Computed values

Task: estimate the r2SCAN-D4//ωB97X-D3(BJ) result for the gas-phase ligand exchange Rh(hfac)(CO)2 + SiH2Cl2 → RhH(CO)2 + SiHCl2OC(CF3)(CHC(CF3)(O)) (hfac: hexafluoroacetylacetonate) (remark: not checked against measurements).
Answer: ΔrH(298 K) 120.2 kJ/mol

Task: estimate the r2SCAN on r2SCAN+rVV10 geometries result for a surface Zr atom (bonded to 6 O and H; 0.9 Å below the adsorbate-free surface's top heavy atom) beside intact adsorbed SiH2(NEt2)2 on bare (-111) surface of monoclinic ZrO₂ (adsorbed at a surface density of 0.75 × 10¹⁴ per cm²).
Answer: ground-state q_Bader(Zr) 2.60 e and QTAIM charge of Zr in the presence of the core hole, including the hole's charge 2.64 e